Calculated properties

[r2SCAN] L10 AlMn: spin polarisation of the current, negative for the minority spin = 0.00 %, lowest plasma frequency of any direction = 3.30 eV, highest plasma frequency of any direction = 5.44 eV, resistivity times mean free path = 15.3 10⁻¹⁶ Ω m², resistivity times mean free path, along the best axis = 9.4 10⁻¹⁶ Ω m², resistivity times mean free path, along the worst axis = 22.3 10⁻¹⁶ Ω m²